Calculated properties

When Nb segregant at the coincidence interface between Rh(111) and β-Si3N4(0001) (one impurity atom per 1.56 nm², near-coincidence match of 25:3 surface cells, in-plane rotation 30°, misfit accommodated by straining Si3N4 2% and 2%) is calculated with DFT (r2SCAN) (remark: not checked against measurements; an idealized interface, with no sites tried inside the Si3N4; the host has moments that may be an artifact; the fracture surfaces are metastable), the free-surface segregation energy from a substitutional site in bulk Rh (negative if bound) (solute on the Rh fracture surface) is -0.46 eV.

We ran a mean-field microkinetic model on r²SCAN+rVV10//rev-vdW-DF2 (worse than guessing on published processes) on tungsten thermal ALD on W(110), precursor W(C6H6)2, second reactant O2, third reactant NH3 (doses: 10 Pa for 2 s then 100 Pa for 10 s then 100 Pa for 10 s, with 5 s purges) (remark: this model missed its lab check; the model has no sink for the precursor's carbon, so any that stays limits growth; saturation is unsure, as dense layers rebuild the surface; no growth of W, with solid W17O47 favoured; that may be false, as this functional puts deposition too far uphill; the lack of growth may be false, as a ligand can't leave in the model) and found that its net W growth per cycle (100 °C) is 0.00 atoms/nm², its net W growth per cycle (200 °C) is 0.00 atoms/nm², its net W growth per cycle (300 °C) is 0.00 atoms/nm² and its net W growth per cycle (400 °C) is 0.00 atoms/nm².

When a beryllium-on-boron substitution adjacent to a vacant nitrogen site in cubic BN (charge -1, spin 1/2, about Cs symmetry, nucleus: N with 4 B at 1.54 to 1.57 Å, 4.08 Å from the atom with the most spin, mean of 2 alike) is calculated with r²SCAN on HSE06 geometries, the quadrupole coupling eQVzz/h of ¹⁴N is 0.24 MHz and the net spin on the atom (in its Voronoi cell) is 0.021 electrons.

We ran r²SCAN on r²SCAN+rVV10 geometries on the adsorbed product of the step SiH3(NiPr2) → SiH3* + NiPr2* on bare AlN (10-10) substrate (surface coverage 1.08 nm⁻²) (remark: the product may have lower forms) and found that its shift of the vacuum level by the adsorbate (relative to the adsorbate-free surface) is -0.81 eV.

When an O atom (neighbours Ga at 1.83 Å (which has 4 O), Zn at 1.98 Å (4 O), Zn at 1.99 Å (4 O), In at 2.35 Å (6 O); 3.59 Å from the defect) at an O vacancy holding one H (charge 0; as H on metal; the missing O was bonded to 1 Ga and 2 Zn; nearest metals Zn at 1.6 Å, Zn at 1.8 Å, Ga at 2.2 Å, Zn at 3.3 Å and Ga at 3.3 Å) in amorphous InGaZnO4 of low density (5.53 g/cm³) is calculated with HSE06 on r²SCAN geometries (remark: not checked against measurements; a learned potential made the glass; this form is never the stable one in HSE06), the isotropic ¹⁷O hyperfine coupling is -46.7 MHz, the principal ¹⁷O hyperfine value (smallest in size) is -39.0 MHz, the principal ¹⁷O hyperfine value (middle in size) is -39.3 MHz and the principal ¹⁷O hyperfine value (largest in size) is -61.9 MHz.

When the band of the O-H stretch of hydrogen-bonded OH bonded to Si (one mode per cell) at the reacting site before the step B-O-H* + Hf(NMe2)4 → B-O-Hf(NMe2)3* + HNMe2 (earlier: BCl3 binds at O-H and loses Cl as HCl, then H2O replaces the grafted group's Cl with OH, releasing HCl (twice)) on hydroxylated α-cristobalite SiO2(101) (single silanols, 4.9 OH/nm²) (cell covering 1.6 square nanometres) is calculated with r²SCAN+rVV10 (remark: such values missed their lab check in r2SCAN+rVV10), the harmonic wavenumber is 3595 cm-1 and the harmonic wavenumber with D in place of H is 2621 cm-1.

When hydrogen in an interstitial position in cubic BAs [F-43m] (spin-polarized, total moment 0 μB at charge state +1 and 1 μB at charge state 0) is calculated with r²SCAN + one-dimensional multiphonon theory with HSE06 coupling (remark: other routes probably dominate; such values missed their lab check badly, and real capture can be far faster), the direct multiphonon capture cross-section at 300 K (hole capture at charge 0) is 1.6e-15 cm².

We ran r²SCAN+rVV10 on the reaction Si-C + H2S → Si-SH + H-C of one molecule with one Si-C bond in amorphous organosilicate dielectric (SiCOH) with a CH2 bridge fraction of 0.25 (model composition Si32C16O48H32) (single typical site: bond length 1.85 Å, Si under attack with 2 O and 2 C neighbors, departing C with 2 H and 2 Si neighbors and angles to the bond of 110°, 110° and 111°) (remark: barely checked against measurements; the glass is a bond-switching model; probably about 0.2 eV too low, to judge by coupled cluster on molecules) and found that its transition-state energy (relative to the free gas and the empty glass) is 2.19 eV and its activation barrier (from the molecule's lowest state beside the bond) is 2.78 eV.